Calculated properties

Ag5Mg4 [Immm, no. 71] | DFT-r2SCAN | wavelength (dip in reflectance): 540 nm | reflectance (dip in reflectance): 64 %
Ag2BaP2 [I4/mmm, no. 139] | DFT-r2SCAN | wavelength (dip in reflectance): 450 nm | reflectance (dip in reflectance): 34 %
Sn2Cu2Pr [P4/nmm, no. 129] | DFT-r2SCAN | wavelength (dip in reflectance): 720 nm | reflectance (dip in reflectance): 51 %
Ga2Au2MgY [P-3m1, no. 164] | DFT-r2SCAN | wavelength (dip in reflectance): 560 nm | reflectance (dip in reflectance): 38 %
Ni2TiY [P4/mmm, no. 123] | DFT-r2SCAN | wavelength (dip in reflectance): 460 nm | reflectance (dip in reflectance): 42 %
Ir3HfSc2 [Cmmm, no. 65] | DFT-r2SCAN | wavelength (dip in reflectance): 490 nm | reflectance (dip in reflectance): 39 %
Ag2Rb3Br7 [I4/mmm, no. 139] | r²SCAN+rVV10 | wavelength (dip in reflectance): 450 nm | reflectance (dip in reflectance): 1 %
GaMgY [P-62m, no. 189] | DFT-r2SCAN | wavelength (dip in reflectance): 410 nm | reflectance (dip in reflectance): 52 %